First-principles data

At the r2SCANh level, MgZnPI (P3m1, No. 156) shows a calculated band gap of 1.87 eV.
According to PBEsol, In₂Ga₃AlAs₆ (Cm, No. 8) has a calculated band gap of 0.20 eV.